First-principles data

(111)-oriented L12 Rh₃Hf surface
functional: DFT (r2SCAN)
E_vac − EF: 4.53 eV

(101̄0)-oriented Mg₂SbN surface (space group P6₃/mmc)
functional: DFT (r2SCAN)
E_vac − EF: 3.90 eV

(112̄0)-oriented Zn₆Au₄Ac surface (space group P6̄m2)
functional: DFT (r2SCAN)
E_vac − EF: 4.05 eV

(010)-oriented Mo₃Ti₃B₄ surface (space group Amm2)
functional: DFT (r2SCAN)
E_vac − EF: 3.82 eV

(101̄4)-oriented Sc₄Te₂Se surface (space group R3̄m)
functional: DFT (r2SCAN)
E_vac − EF: 2.98 eV

(105)-oriented Ag₂KTe₂ surface (space group I4/mmm)
functional: r2SCAN+rVV10
E_vac − EF: 4.48 eV

NdNiRu (space group Imma), (001) surface
functional: DFT (r2SCAN)
E_vac − EF: 3.17 eV

(010)-oriented SnGa₂Mn₂ surface (space group C2/m)
functional: DFT (r2SCAN)
E_vac − EF: 4.38 eV